DFT results

crystal & space group & system & functional & ionization energy [eV] \\
\hline
Y2Se3 (yttrium sesquiselenide) & No. 167 & (0001) surface plane, 9.6 Å film & DFT-r2SCAN & 7.0 \\